First-principles data

Within r2SCAN, trirutile ZnSb2O6 is found to have an enthalpy of formation of -1.60 eV per atom.
NaSe2 (I-42d) was studied in r2SCAN+rVV10, where its electron eff. mass (ab plane) equals 1.7 m_0 and its me*[001] equals 2.7 m_0.